| Formula | Symmetry | Case | Functional | Remark | Result | experiment |
|---|---|---|---|---|---|---|
| UPTe | P4/nmm | - | AM05+U+SOC | - | DOS near EF (about ±0.2 eV) 0.323 states/eV per atom; maximum atom-resolved spin moment 1.448 μ_B; max. abs. orbital moment on a single atom 3.455 μ_B | UPTe (UGeTe type, I4/mmm): ordered moment 1.4 μB (for U) |
| AgWZr2 | P4/mmm | - | HSE | - | DOS near EF (about ±0.2 eV) 0.589 states/eV per atom; mean carrier speed at the Fermi energy 5.484 10⁵ m/s | - |
| ZnRuSr2O6 | I4/m | - | GGA-PBEsol | - | DOS near EF (about ±0.2 eV) 0.433 states/eV per atom; spin polarization around the Fermi energy 93.22 %; elastic stiffness coefficient c11 224.4 GPa; elastic stiffness coefficient c12 86.76 GPa; elastic stiffness coefficient c13 122.4 GPa; elastic stiffness coefficient c33 217.9 GPa | - |
| AlNi2Mn | Cmmm | at the lattice parameters of MnPt2Al | GGA-PBEsol | - | DOS near EF (about ±0.2 eV) 0.535 states/eV per atom; mean carrier speed at the Fermi energy 4.163 10⁵ m/s; spin polarization around the Fermi energy 2.41 %; maximum atom-resolved spin moment 3.643 μ_B | - |
| Ru7Ti2 | Fmmm | - | r²SCAN+rVV10 | - | DOS near EF (about ±0.2 eV) 1.194 states/eV per atom | - |
| AgPd3Nb2 | P4mm | at the lattice parameters of Hf2Pd3Ag | LDA | - | DOS near EF (about ±0.2 eV) 0.773 states/eV per atom | - |
| body-centered cubic niobium | - | - | WC | - | DOS near EF (about ±0.2 eV) 1.575 states/eV per atom; mean carrier speed at the Fermi energy 5.459 10⁵ m/s | - |
| InPtU | P-62m | ε_biax = +1.5% in the (10-10) plane | GGA-PBEsol | - | DOS near EF (about ±0.2 eV) 2.165 states/eV per atom; spin polarization around the Fermi energy 78.64 %; maximum atom-resolved spin moment 1.956 μ_B; energy difference ΔE with respect to the unstrained lattice 5.060 meV/atom; average in-plane stress (σxx + σyy)/2 (tensile > 0) 2.451 GPa | - |
| Ti3InO | Cmcm | - | GGA-PBEsol | - | DOS near EF (about ±0.2 eV) 0.606 states/eV per atom | - |
| Ni5Y2Si2 | P4/mmm | - | GGA-PBEsol | - | DOS near EF (about ±0.2 eV) 0.523 states/eV per atom; VRH shear modulus G 50.99 GPa; Young's modulus (Voigt–Reuss–Hill average) 136.2 GPa; elastic stiffness coefficient c11 193.5 GPa; elastic stiffness coefficient c12 90.39 GPa; elastic stiffness coefficient c13 124.5 GPa | - |
| AlB4NP4 | R3m | - | SCAN+rVV10 | - | DOS near EF (about ±0.2 eV) 0.138 states/eV per atom | - |
| Ga3PtCo2 | P4/mmm | at the lattice parameters of Ru2PtGa3 | WC | - | DOS near EF (about ±0.2 eV) 0.493 states/eV per atom; spin polarization around the Fermi energy 20.29 %; maximum atom-resolved spin moment 0.675 μ_B | - |
| Ba2PtNiS6 | Fm-3m | - | LDA | - | DOS near EF (about ±0.2 eV) 1.181 states/eV per atom | - |
| FeKO3 | Pm-3m | - | r²SCAN | - | DOS near EF (about ±0.2 eV) 0.316 states/eV per atom; spin polarization around the Fermi energy -51.63 %; VRH shear modulus G 97.01 GPa; Young's modulus (Voigt–Reuss–Hill average) 234.8 GPa; elastic stiffness coefficient c11 268.6 GPa; elastic stiffness coefficient c44 94.88 GPa | - |
| SnZr2S4Te2 | Cm | - | r²SCAN | - | DOS near EF (about ±0.2 eV) 0.196 states/eV per atom | - |
| NbNiAs | P-62m | - | r²SCAN | - | DOS near EF (about ±0.2 eV) 0.591 states/eV per atom; VRH shear modulus G 68.95 GPa; Young's modulus (Voigt–Reuss–Hill average) 185.3 GPa; elastic stiffness coefficient c11 291.0 GPa; elastic stiffness coefficient c12 125.4 GPa; elastic stiffness coefficient c13 176.4 GPa | - |
| CoPt3Ni2Si3 | Imm2 | - | r²SCAN | - | DOS near EF (about ±0.2 eV) 0.630 states/eV per atom | - |
| Sc2SbTe | Pmmn | - | r²SCAN | - | DOS near EF (about ±0.2 eV) 0.460 states/eV per atom; VRH shear modulus G 42.20 GPa; Young's modulus (Voigt–Reuss–Hill average) 104.8 GPa; Poisson's ratio νH in the Hill approximation 0.242; longitudinal sound velocity vl (polycrystalline) 4.780 km/s; vt (polycrystal) 2.789 km/s | - |
| Ti3ScP2 | I4mm | - | optB88-vdW | - | DOS near EF (about ±0.2 eV) 0.806 states/eV per atom | - |
| Cu4Pt5Rh | P4/mmm | - | r²SCAN | - | DOS near EF (about ±0.2 eV) 1.063 states/eV per atom | - |
| Cu6IrNi | P4/mmm | ε_biax = -1% in the (001) plane | r²SCAN | - | DOS near EF (about ±0.2 eV) 0.717 states/eV per atom; energy difference ΔE with respect to the unstrained lattice 0.740 meV/atom; average in-plane stress (σxx + σyy)/2 (tensile > 0) -0.743 GPa | - |
| Sb3Te4 | R-3m | at 1.5 GPa | r²SCAN+D3(BJ) | - | DOS near EF (about ±0.2 eV) 0.462 states/eV per atom | - |
| GaCuDy2 | P4/mmm | -0.75% uniaxial deformation along [001] | GGA-PBEsol | not the ground state | DOS near EF (about ±0.2 eV) 4.789 states/eV per atom; mean carrier speed at the Fermi energy 0.591 10⁵ m/s; spin polarization around the Fermi energy -84.87 %; maximum atom-resolved spin moment 4.679 μ_B; energy difference ΔE with respect to the unstrained lattice 0.197 meV/atom; uniaxial stress (tension positive) -0.371 GPa | - |
| PtPb2O2F2 | I4/mmm | at the lattice parameters of Ba2PtO2F2 | GGA-PBEsol | - | DOS near EF (about ±0.2 eV) 0.464 states/eV per atom | - |
| Ni2Pt2Fe3Mn3 | P4mm | at 3 GPa | r²SCAN | - | DOS near EF (about ±0.2 eV) 0.620 states/eV per atom; spin polarization around the Fermi energy -18.90 %; maximum atom-resolved spin moment 3.798 μ_B | - |
| NbCaS3 | Pm-3m | - | HSE | - | DOS near EF (about ±0.2 eV) 0.229 states/eV per atom | - |
| AuZn2Ga | P4/mmm | - | AM05 | - | DOS near EF (about ±0.2 eV) 0.279 states/eV per atom; mean carrier speed at the Fermi energy 9.912 10⁵ m/s | - |
| Sn2TaS6 | R-3 | - | r²SCAN+rVV10+SOC | - | DOS near EF (about ±0.2 eV) 0.222 states/eV per atom | - |
| Cr2MoVN4 | P-6m2 | -2.25% biaxial strain in the (0001) plane | r²SCAN+rVV10 | - | DOS near EF (about ±0.2 eV) 0.440 states/eV per atom; energy difference ΔE with respect to the unstrained lattice 20.81 meV/atom; average in-plane stress (σxx + σyy)/2 (tensile > 0) -18.03 GPa | - |
| AgHg3 | Pmm2 | at the lattice parameters of Au3Ag | r²SCAN | - | DOS near EF (about ±0.2 eV) 0.211 states/eV per atom | - |
| Zr5Te4 | I4/m | - | OFR2 | - | DOS near EF (about ±0.2 eV) 0.624 states/eV per atom | - |
| Pt4PdCo2 | I4mm | at the lattice parameters of Co2PdNi4 | HSE | - | DOS near EF (about ±0.2 eV) 0.505 states/eV per atom; spin polarization around the Fermi energy -44.78 %; maximum atom-resolved spin moment 2.189 μ_B | - |